Simulation summary

With mBJ, we obtain for In4SiO8 (space group C2/m, no. 12) (at 12 GPa) (remark: doubtful) a hole effective mass (harmonic mean over directions) of 6.088 mₑ.
With DFT-PBEsol, we obtain for vacancy-ordered double perovskite Cs2TeBr6 (+1.5% uniaxial strain along [001], other dimensions held) (remark: doubtful) a hole effective mass (harmonic mean over directions) of 1.494 mₑ.
Calculations on PtGe2O4 (space group P21/c) with rev-vdW-DF2 (remark: doubtful: the gap is so narrow that the bands may be inverted) yield a hole effective mass (harmonic mean over directions) of 1.050 mₑ.
Calculations on Ga4CdAs4Se (space group Cm, no. 8) with DFT-PBEsol (remark: doubtful: it relaxed to a cell whose proportions differ from the given one's by over 8%) yield a hole effective mass (harmonic mean over directions) of 0.052 mₑ.
With DFT (r2SCAN), we obtain for SnZnLi2S4 (space group Pc, no. 7) a hole effective mass (harmonic mean over directions) of 0.799 mₑ.
Calculations on C4H10 (space group P21/c) (at 3 GPa) with r2SCAN+D3(BJ) (remark: doubtful) yield a hole effective mass (harmonic mean over directions) of 5.729 mₑ.
With DFT-PBEsol, we obtain for BiBa4Te2I (space group I4/mmm, no. 139) a hole effective mass (harmonic mean over directions) of 0.270 mₑ, a G_VRH of 15.66 GPa, an E_Hill of 39.55 GPa, a C11 of 72.86 GPa and a C12 of 6.83 GPa.
With r2SCAN+D3(BJ)-ATM, we obtain for C6H4F4Br2N2 (space group P-1) (remark: doubtful) a hole effective mass (harmonic mean over directions) of 2.022 mₑ.